{"compound": "AuLa4Pt3", "space_group": "Pmm2", "method": "r²SCAN", "DOS(EF) (with SOC) [per eV per atom]": 0.75}
{"compound": "BHHgS", "space_group": "R3m", "method": "r²SCAN+rVV10", "DOS(EF) (with SOC) [per eV per atom]": 0.02}
{"compound": "AcH2Pt", "space_group": "R-3m", "method": "r²SCAN", "DOS(EF) (with SOC) [per eV per atom]": 0.33}
{"compound": "TiAgAu2", "space_group": "P4/mmm", "method": "r²SCAN", "DOS(EF) (with SOC) [per eV per atom]": 0.55}
{"compound": "Cr3O24Ta8", "space_group": "Pmm2", "method": "r²SCAN+U", "DOS(EF) (with SOC) [per eV per atom]": 0.04}
{"compound": "RhCu2Au", "space_group": "I4/mmm", "method": "r²SCAN", "DOS(EF) (with SOC) [per eV per atom]": 0.75}
{"compound": "AgMnTe2", "space_group": "P21/m", "method": "r²SCAN+rVV10", "DOS(EF) (with SOC) [per eV per atom]": 0.42}
{"compound": "Ca2Au3In", "space_group": "Imm2", "method": "r²SCAN", "DOS(EF) (with SOC) [per eV per atom]": 0.53}